DFT results

| crystal | space group | case | theory | remark | result |
|---|---|---|---|---|---|
| V$_{5}$Cr$_{3}$ | P4/mmm | (110) face, film 6.1 angstroms in thickness | HSE06 | - | E$_{vac}$ − E$_{F}$ 4.89 eV |
| Na$_{2}$LiRhCl$_{6}$ | R3 | neutral missing sodium atom (v$_{Na}$) (site 1 of 2), pure-element reservoirs, 30-atom supercell | HSE06 | doubtful: it includes the strain energy of another functional's geometry | formation energy 4.65 eV |
| ordered TiBr$_{2}$I$_{0.5}$Cl$_{0.5}$ | Pm | - | LDA | - | density of electronic states g(E) within roughly 0.4 eV on either side of the Fermi level 1.008 states/eV per atom |
| MgS | P4$_{2}$/mnm | (001) face, film 10.2 angstroms in thickness | HSE06 | - | E$_{vac}$ − E$_{VBM}$ 6.79 eV |
| Ti$_{4}$CuZn | - | (110)-cut slab, thickness ≈ 10 Å, Au substituted for the outermost Cu | HSE06 | doubtful: the cells may be in different spin or electronic states, so their differences needn't come from the stated change | E$_{vac}$ − E$_{F}$ 3.91 eV |
| La$_{2}$GeI$_{2}$ | R$\bar{3}$m | freestanding sheet, 3-layer stack | HSE06 | - | computed lowest direct bandgap 0.787 eV |
| Ga$_{2}$B$_{5}$P$_{6}$Sb | R3m | neutral missing phosphorus atom (v$_{P}$) (site 1 of 6), supercell size: 42 atoms | r²SCAN | - | greatest distance moved by any host atom 2.418 Å |
| HfTiP | P31m | - | r²SCAN | - | cell parameter a 6.774 Å; lattice parameter c 3.623 Å |
| Mg$_{2}$Au$_{3}$Bi | P4/mmm | (110) face, film 4.7 angstroms in thickness | r²SCAN | - | ⟨d$_{NN}$⟩ 2.809 Å; z$_{max}$ − z$_{min}$ of the slab's atomic positions 2.503 Å; smallest interatomic separation 2.731 Å |
| TiVRhGa | F$\bar{4}$3m | (110) face, film 10.8 angstroms in thickness | HSE06 | - | magnetization M 0.75 μB/atom |
| BaSr$_{2}$Pd$_{2}$ | Cmc2$_{1}$ | - | r2SCAN+D3(BJ)-ATM | - | density of electronic states g(E) within roughly 0.2 eV on either side of the Fermi level 0.443 states/eV per atom |
| Nb$_{2}$Cu | - | (101)-cut slab, thickness ≈ 8 Å, Ag substituted for the outermost Cu | HSE06 | - | density of electronic states g(E) within roughly 0.2 eV on either side of the Fermi level 0.778 states/eV per atom |